ωB97M(2) with measured sublimation enthalpies gives the reaction 5 Al(C2H5)3(g) + TaI5(g) → Ta(s) + 5 Al(C2H5)2I(g) + 5/2 C2H4(g) + 5/2 C2H6(g) (remark: the same calculation in ωB97M-V missed its lab check) a reaction enthalpy at 298 K of -2.09 eV.
r²SCAN-D4//ωB97X-D3(BJ) gives the gas-phase dissociative ionization e⁻ + BCl2(NEt2) → BCl2 + NEt2⁺ (rearranged) + 2 e⁻ (remark: not checked against measurements) a thermochemical threshold energy at 0 K of 10.20 eV.
ωB97M-V//ωB97X-D3(BJ) gives the electron-attachment-induced cleavage of vapor-phase VO(NH2)2 into neutral V(NH2)2 and the atomic oxygen anion (remark: not checked against measurements; unsure, as CCSD(T) disagrees) a thermochemical threshold energy at 0 K of 4.91 eV.
r2SCAN predicts that an H atom (neighbours Zn at 1.55 Å (which has 3 O); nearest O at 2.53 and 2.91 Å) at an O vacancy holding one H (charge -1; as H on metal; the missing O was bonded to 2 In and 1 Zn; nearest metals In at 2.1 Å, In at 2.1 Å, Zn at 2.2 Å, Zn at 2.7 Å and Zn at 3.6 Å) in amorphous InGaZnO4 with a low mass density of 4.75 g cm⁻³ (remark: such values missed their lab check, which had only other elements; a learned potential made the glass; metals trap two of the electrons, and in HSE06 such forms are almost never as stable as charge +1) has a quadrupole coupling C_Q of ²H of 0.068 MHz and a field-gradient asymmetry η of 0.05.
optB88-vdW//rev-vdW-DF2 gives SiH4 adsorbed on Si-terminated C54-TiSi2(111) precovered with 4.4 CH3CH(CH3)O per nm² (1.36 nm² cell) (remark: the same calculation in rev-vdW-DF2 missed its lab check on clean surfaces; the surface itself rearranges; the layer rearranges into a lower form than its reference; an adsorbed state may be short-lived; it may split as it lands; a pose with a barely broken bond is lower; the search may have missed a lower arrangement of the layer) a change in adsorption energy from the clean surface (positive if weaker) of 0.03 eV.
HISS gives an O vacancy near the interface of amorphous Al2O3 on amorphous In3GaZn2O8 (2.6 Å into the amorphous In3GaZn2O8 from interface 1, total charge +2, reaction: among the atoms of H in the O vacancy + H on a nearby anion, a step that breaks In-H, Zn-H and O-H and forms In-H and O-H) (remark: one path at one site in one model; a more direct path may be much lower; not checked against measurements) a forward barrier of 1.99 eV and a reverse barrier of 1.85 eV.
r²SCAN+rVV10 predicts that the reaction [C4H12NSi]* + Mo(C6H6)2 → [C4H12NSi]Mo(C6H6)* + C6H6 at a full inhibitor layer of bis(dimethylamino)dimethylsilane (bound by SiMe2(NMe2)2 + H* → SiC4H12N* + C2H7N; 2.1 per nm²), less one molecule per cell, on amorphous SiO2 with 4.1 OH/nm² (supercell area of 1.45 nm²) (remark: not checked against measurements; a structure isn't fully relaxed; one patch of a glass that a learned potential made; the reference layer relaxed to a lower form; the slab has a lower form) has a reaction energy (from the separated reactants to the adsorbed products) of 1.44 eV and a reaction energy (from the separated reactants to the separated products) of 1.92 eV.
HSE06 gives substitutional chlorine on the inner nitrogen sublattice of a free-standing MoSi2N4 monolayer (remark: such values missed their lab check) a transition level above valence band (+1/0) of 0.84 eV, a transition level below conduction band (+1/0) of 1.44 eV and a transition level relative to the vacuum level (+1/0) of -4.96 eV.
PBEsol ΔSCF on r²SCAN+rVV10 geometries gives a Si atom (in C2H6ClSi; bonded to 2 C and Cl, and to N of the surface) of reacted SiMe3Cl (split into C2H6ClSi (on Ga and N) and CH3 (on Ga)) on bare GaN(10-10) (coverage 1.01 per nm²) (remark: not checked against measurements; other products may be lower) a core-level Si 2p3/2 binding-energy shift (relative to Si bonded to 3 C and Cl in gaseous SiMe3Cl) of -0.21 eV.
LAK on r²SCAN+rVV10 geometries predicts that Nb-substituted 2H-WSe2 (P63/mmc, 3.12% of W replaced, N_Nb = 5.0×10²⁰ cm⁻³) (neutral dopants periodically arranged in the layered bulk, cell fixed to the undoped r2SCAN+rVV10 one, spin-orbit interaction omitted) (remark: not checked against measurements) has an energy of the conduction valley at 0.25 of the way from K to H relative to the band edge (undoped host) of 0.263 eV, a change on doping in the energy of the conduction valley at 0.25 of the way from K to H relative to the band edge of 0.017 eV, a depth of the valence valley at K below the valence band edge (undoped host) of 0.223 eV and a change on doping in the depth of the valence valley at K below the valence band edge of -0.029 eV.
r2SCAN gives O interstitial in amorphous In-Ga-Zn-O (In:Ga:Zn = 4:2:3) (charge 0, as a peroxide ion, with O bonded to Ga at 1.96 Å, Zn at 2.07 Å, and O bonded to Zn at 2.19 Å, In at 2.29 Å, In at 2.37 Å) (remark: a learned potential made the glass) a O-O bond length of 1.467 Å, a highest harmonic wavenumber of the defect's atoms, with the host held of 912 cm-1 and a mean Bader charge of that O of -0.71 e.
transition-state theory on r²SCAN+rVV10 predicts that the reaction Si-O + HCl → Si-Cl + H-O of one molecule with one Si-O bond in low-k organosilicate glass (SiCOH) with a 1:3 CH3:Si ratio (Si30C10O55H30 supercell) (scission of a representative 1.62 Å bond, with 4 O around the attacked silicon and 2 Si subtending 132° at the leaving oxygen) (remark: not checked against measurements; the glass is a bond-switching model; the highest of 2 saddles; no tunnelling or back reaction) has a log10 of the prefactor in s⁻¹ (including the zero-point term, 900 °C) of 11.9.